| Crystal | Symmetry | System | Method | Remark | Result |
|---|---|---|---|---|---|
| Cr<sub>2</sub>HfN<sub>4</sub>V | R3m | (11-20) surface plane, t<sub>film</sub> = 6.0 Å | r2SCAN meta-GGA | doubtful | ionisation energy 3.90 eV |
| MnCO3 | P2/c | neutral Mn vacancy, 40-atom cell | r2SCAN meta-GGA | not the ground state | computed max. energy gap near E<sub>F</sub> 2.293 eV; computed energy of the lowest unoccupied state relative to the highest occupied state 0.061 eV |